At the DFT-r2SCAN level, Sr2Pt2Sn3 in C2/m shows a shear modulus of 27.0 GPa, a Young's modulus of 71.0 GPa, a Poisson ratio of 0.32, a density of 8.72 g/cm³, a hydrostatic bulk modulus of 62.5 GPa and a universal anisotropy index of 0.55.

At the r²SCAN+U level, K2CeAlSi4O12 in C2/c shows a shear modulus of 30.1 GPa, a Young's modulus of 74.7 GPa, a Poisson ratio of 0.24, a density of 2.96 g/cm³, a hydrostatic bulk modulus of 47.5 GPa and a universal anisotropy index of 0.16.